DFT results

- Al adatom on free-standing monolayer black phosphorus: rev-vdW-DF2 stable charge state at midgap Fermi level 1 e
- CaPd₂As₂ (I4/mmm), r2SCAN lattice parameters and atomic positions: PBEsol ρ₀λ product along a (constant mean free path approximation) 17.9 ×10⁻¹⁶ Ω m², resistivity–mean free path product for transport along c, constant-λ approximation 10.0 ×10⁻¹⁶ Ω m², resistivity times electron mean free path (same λ for all states, from the directional mean of the conductivity) 14.2 ×10⁻¹⁶ Ω m²